DFT-PBE run on Zn2Al3CrS8 (space group R-3m) finished: calculated density = 3.383 g/cc, nearest-neighbor distance averaged over all atoms = 2.371 Å, cell length a = 7.118 Å, lattice parameter c = 17.46 Å, average distance d_avg from Cr to the 6 nearest atoms = 2.416 Å, average distance d_avg from Al to the 6 nearest atoms = 2.424 Å
DFT-r2SCAN run on YAuMg (space group P-62m) finished: calculated density = 7.744 g/cc, nearest-neighbor distance averaged over all atoms = 2.870 Å, cell length a = 7.222 Å, lattice parameter c = 4.418 Å, average distance d_avg from Au to the 6 nearest atoms = 2.920 Å
DFT-PBEsol run on Ga3Al3Sb5P (space group Cm) finished: calculated density = 4.704 g/cc, nearest-neighbor distance averaged over all atoms = 2.558 Å, cell length a = 14.11 Å, unit-cell parameter b = 4.265 Å, lattice parameter c = 12.05 Å, β (conventional cell) = 115.2 °
DFT-PBEsol run on LiNbF3 (space group R-3c) finished: calculated density = 4.646 g/cc, nearest-neighbor distance averaged over all atoms = 1.927 Å, cell length a = 5.696 Å, lattice parameter c = 11.97 Å, average distance d_avg from Nb to the 6 nearest atoms = 2.158 Å
PBE+D3(BJ) run on NbMo2WS3Se5 (space group Pm) finished: calculated density = 6.937 g/cc, nearest-neighbor distance averaged over all atoms = 2.462 Å, cell length a = 5.659 Å, unit-cell parameter b = 3.267 Å, lattice parameter c = 12.42 Å, β (conventional cell) = 90.52 °
DFT-PBEsol run on ordered LiMgAs0.25P0.75 (space group P-43m) finished: calculated density = 2.235 g/cc, nearest-neighbor distance averaged over all atoms = 2.597 Å, cell length a = 6.014 Å, average distance d_avg from P to the 8 nearest atoms = 2.597 Å, average distance d_avg from As to the 8 nearest atoms = 2.627 Å
rVV10 run on Al2B2P3N (space group P-6m2) finished: calculated density = 2.004 g/cc, nearest-neighbor distance averaged over all atoms = 1.986 Å, cell length a = 3.439 Å, lattice parameter c = 14.77 Å, average distance d_avg from N to the 3 nearest atoms = 1.986 Å, average distance d_avg from P to the 3 nearest atoms = 1.986 Å
DFT-PBEsol run on ordered Mg0.5Zn0.5O (space group P4/mmm) finished: calculated density = 5.283 g/cc, nearest-neighbor distance averaged over all atoms = 2.119 Å, average distance d_avg from Mg to the 6 nearest atoms = 2.122 Å, average distance d_avg from Zn to the 6 nearest atoms = 2.122 Å
DFT-PBE run on ordered Na0.5Li0.5CuHf2Se5 (space group Amm2) finished: calculated density = 6.315 g/cc, nearest-neighbor distance averaged over all atoms = 2.606 Å, cell length a = 16.38 Å, unit-cell parameter b = 3.795 Å, lattice parameter c = 14.05 Å, average distance d_avg from Na to the 6 nearest atoms = 3.118 Å
DFT (LDA) run on Al3Nb3N8 (space group P-6) finished: calculated density = 4.107 g/cc, nearest-neighbor distance averaged over all atoms = 1.859 Å, cell length a = 8.232 Å, lattice parameter c = 3.250 Å, average distance d_avg from Al to the 4 nearest atoms = 1.884 Å
DFT-PBE run on ordered Al0.25In0.5Ga0.25N (space group Pm) finished: calculated density = 5.847 g/cc, nearest-neighbor distance averaged over all atoms = 1.982 Å, cell length a = 5.529 Å, unit-cell parameter b = 3.367 Å, lattice parameter c = 5.833 Å, β (conventional cell) = 90.04 °
DFT-PBEsol run on HfSnSiGeO8 (space group Imm2) finished: calculated density = 6.971 g/cc, nearest-neighbor distance averaged over all atoms = 1.865 Å, average distance d_avg from Sn to the 6 nearest atoms = 2.059 Å, average distance d_avg from Hf to the 6 nearest atoms = 2.048 Å
DFT (LDA) run on Ta2Ti2PN3 (space group I4/mmm) finished: calculated density = 9.988 g/cc, nearest-neighbor distance averaged over all atoms = 2.172 Å, cell length a = 4.437 Å, lattice parameter c = 8.961 Å, average distance d_avg from N to the 6 nearest atoms = 2.212 Å, average distance d_avg from P to the 6 nearest atoms = 2.275 Å
DFT-PBE run on Cs4HFI2 (space group Cmmm) finished: calculated density = 3.808 g/cc, nearest-neighbor distance averaged over all atoms = 3.236 Å, cell length a = 12.48 Å, unit-cell parameter b = 13.02 Å, lattice parameter c = 4.323 Å, average distance d_avg from F to the 4 nearest atoms = 2.946 Å
DFT-PBEsol run on MnCrIr6Si8 (space group R3) finished: calculated density = 11.89 g/cc, nearest-neighbor distance averaged over all atoms = 2.380 Å, cell length a = 6.672 Å, lattice parameter c = 16.14 Å, average distance d_avg from Cr to the 13 nearest atoms = 2.677 Å, average distance d_avg from Mn to the 13 nearest atoms = 2.666 Å
DFT (LDA) run on BaEuTi2O6 (space group I-42m) finished: calculated density = 6.809 g/cc, nearest-neighbor distance averaged over all atoms = 2.083 Å, cell length a = 5.479 Å, lattice parameter c = 7.815 Å, average distance d_avg from Eu to the 8 nearest atoms = 2.643 Å, average distance d_avg from Ba to the 8 nearest atoms = 2.706 Å
r²SCAN+D3(BJ) run on ordered Sb2S1.5Te1.25Se0.25 (space group Pm) finished: calculated density = 5.401 g/cc, nearest-neighbor distance averaged over all atoms = 2.630 Å, cell length a = 11.60 Å, unit-cell parameter b = 4.026 Å, lattice parameter c = 12.41 Å, β (conventional cell) = 92.36 °
DFT-PBEsol run on Pb3CdSn2Te3Se3 (space group Amm2) finished: calculated density = 7.510 g/cc, nearest-neighbor distance averaged over all atoms = 2.959 Å, cell length a = 6.156 Å, unit-cell parameter b = 6.224 Å, lattice parameter c = 18.37 Å, average distance d_avg from Te to the 6 nearest atoms = 3.115 Å
DFT-r2SCAN run on Ti2TaPd3Si3 (space group Amm2) finished: calculated density = 8.448 g/cc, nearest-neighbor distance averaged over all atoms = 2.499 Å, cell length a = 3.749 Å, unit-cell parameter b = 11.07 Å, lattice parameter c = 6.440 Å, average distance d_avg from Si to the 9 nearest atoms = 2.585 Å
DFT-PBE run on Si8GeCSn6 (space group Cm) finished: calculated density = 4.353 g/cc, nearest-neighbor distance averaged over all atoms = 2.362 Å, cell length a = 14.27 Å, unit-cell parameter b = 8.248 Å, lattice parameter c = 7.980 Å, β (conventional cell) = 123.9 °
DFT-PBEsol run on Al5InAs2P4 (space group P1) finished: calculated density = 3.298 g/cc, nearest-neighbor distance averaged over all atoms = 2.395 Å, cell length a = 6.851 Å, unit-cell parameter b = 6.859 Å, lattice parameter c = 6.863 Å, average distance d_avg from P to the 4 nearest atoms = 2.399 Å
DFT-PBEsol run on Sc6InGaAl4N12 (space group P-1) finished: calculated density = 4.939 g/cc, nearest-neighbor distance averaged over all atoms = 2.113 Å, cell length a = 6.179 Å, unit-cell parameter b = 6.834 Å, lattice parameter c = 6.844 Å, average distance d_avg from In to the 6 nearest atoms = 2.229 Å
DFT-PBEsol run on Zn6SeS2Te3 (space group P31m) finished: calculated density = 5.302 g/cc, nearest-neighbor distance averaged over all atoms = 2.418 Å, cell length a = 7.045 Å, lattice parameter c = 6.690 Å, average distance d_avg from Se to the 4 nearest atoms = 2.502 Å, average distance d_avg from S to the 4 nearest atoms = 2.382 Å
DFT-PBE run on CsRbLi4I6 (space group C2/m) finished: calculated density = 3.736 g/cc, nearest-neighbor distance averaged over all atoms = 3.000 Å, cell length a = 7.920 Å, unit-cell parameter b = 14.73 Å, lattice parameter c = 7.918 Å, β (conventional cell) = 104.2 °